compound  symmetry  system  method  remark  result
RhNiP(10-10) slab  P-62m, No. 189  15.3 Å film  PBEsol  -  density of states within about 0.2 eV of the Fermi energy 0.567 states/eV per atom
AgAl7(11-20) slab  R-3m, No. 166  5.7 Å film  LDA  doubtful  density of states within about 0.2 eV of the Fermi energy 0.469 states/eV per atom
Cu2MoCl6  R-3, No. 148  -  r²SCAN+D3(BJ)  -  density of states within about 0.2 eV of the Fermi energy 0.489 states/eV per atom; spin polarization near EF 99.95 %; maximum site-projected spin moment 2.035 Bohr magnetons
Sc2Ir3Ga(10-10) slab  P-3m1, No. 164  11.5 Å film  HSE06  -  density of states within about 0.2 eV of the Fermi energy 0.343 states/eV per atom
BaAg3In  -  (100) thin film, about 8 Å thick  LDA  -  density of states within about 0.2 eV of the Fermi energy 0.593 states/eV per atom
TiVZn4  P4/mmm  (110) surface, 3.8 Å film  r2SCAN  doubtful  density of states within about 0.2 eV of the Fermi energy 0.479 states/eV per atom
Y4AgAl3  -  (110) film, about 10 Å thick  PBEsol  -  density of states within about 0.2 eV of the Fermi energy 0.708 states/eV per atom
Ca2Cu3  P-3m1  (11-20) surface, 8.2 Å film  HSE06  -  density of states within about 0.2 eV of the Fermi energy 0.466 states/eV per atom
MgRuAs(10-10) slab  P-62m, No. 189  11.6 Å film  r2SCAN  -  density of states within about 0.2 eV of the Fermi energy 0.572 states/eV per atom
Mg3TiRh4  R-3m  (10-10) surface, 5.0 Å film  PBEsol  -  density of states within about 0.2 eV of the Fermi energy 0.560 states/eV per atom
LaYBi(100) slab  I4/mmm, No. 139  8.9 Å film  r2SCAN  -  density of states within about 0.2 eV of the Fermi energy 1.191 states/eV per atom
Rh2Co3(11-20) slab  R-3m, No. 166  10.3 Å film  PBEsol  -  density of states within about 0.2 eV of the Fermi energy 1.338 states/eV per atom; spin polarization near EF -30.58 %; maximum site-projected spin moment 1.996 Bohr magnetons